Compound & Symmetry & Case & Theory & Result \\
\hline
monoclinic GaAgSe$_2$O$_8$ & C2/m & - & MACE-MPA-0 (machine-learned potential) & lowest optical phonon frequency at Γ (imaginary shown as negative) 29.46 cm-1 \\
NaPbTeF & P4/nmm & at 6 GPa & r²SCAN & lowest optical phonon frequency at Γ (imaginary shown as negative) 46.83 cm-1; mean clamped-ion dielectric constant 7.206; long-wavelength index of refraction (isotropic average) 2.684 \\
rhombohedral GaRbCs$_2$F$_6$ & R$\bar{3}$ & - & SevenNet-0 (machine-learned potential) & lowest optical phonon frequency at Γ (imaginary shown as negative) 21.64 cm-1 \\
tetragonal Al$_2$PdIr$_2$FeTi$_2$ & P$\bar{4}$m2 & +2% biaxial strain in the (001) plane, other dimensions held & SevenNet-l3i5 (machine-learned potential) & lowest optical phonon frequency at Γ (imaginary shown as negative) -53.54 cm-1 \\
monoclinic CdAg$_2$SiSSe$_3$ & Cm & - & LDA & lowest optical phonon frequency at Γ (imaginary shown as negative) 30.18 cm-1 \\
orthorhombic InSc$_6$N$_7$ & Immm & - & HSE06 & lowest optical phonon frequency at Γ (imaginary shown as negative) 108.2 cm-1 \\
Cu3Au-type Ni$_3$Pt & - & -1% biaxial strain in the (110) plane & MEAM (force field) & lowest optical phonon frequency at Γ (imaginary shown as negative) 161.1 cm-1 \\
Ca2Mg2AsS2Cl & Imm2 & - & HSE06 & lowest optical phonon frequency at Γ (imaginary shown as negative) -101.0 cm-1 \\